Computed values

Crystal  Case  Theory  Remark  Result
low-density non-crystalline InGaZnO4 (mass density 5.24 g/cm³)  O atom (bonded to 3 In and 1 Zn at 2.01 to 2.23 Å), undefected host, quenched structure no. 4  r²SCAN  such values missed their lab check; a learned potential made the glass  ¹⁷O C_Q 3.12 MHz; EFG asymmetry parameter η 0.18
a-In–Ga–Zn–O with cation ratio In:Ga:Zn = 2:1:1  O atom (bonded to 2 In and 2 Zn at 2.09 to 2.28 Å), undefected host, quenched structure no. 5  LAK on r²SCAN geometries  such values missed their lab check; a learned potential made the glass  ¹⁷O C_Q -4.10 MHz
a-In–Ga–Zn–O with cation ratio In:Ga:Zn = 2:1:2  O atom (bonded to 1 In and 2 Zn; 2.90 Å from the defect) at interstitial H (charge -1; as H on metal; nearest metals Zn at 1.8 Å, In at 1.9 Å, Zn at 2.4 Å, In at 3.3 Å and Zn at 3.4 Å)  LAK on r²SCAN geometries  such values missed their lab check; a learned potential made the glass; usually not the lowest form at this charge  ¹⁷O C_Q -3.74 MHz